DFT results

HSE06 predicts that Co$_{Si}$ in 4H-SiC (4H polytype, charge 0, spin 1/2, on the hexagonal site of Si, about Cs symmetry, nucleus: Si with 4 C at 1.88 to 1.90 Å, 3.08 Å from the atom with the most spin, mean of 2 alike) (remark: may be spin-contaminated; the isotropic part lacks core polarization) has a ²⁹Si principal hyperfine coupling constant (smallest in magnitude) of -12.3 MHz, an intermediate-magnitude principal value of the ²⁹Si hyperfine tensor of -13.3 MHz and a ²⁹Si A-tensor eigenvalue of greatest magnitude of -14.9 MHz.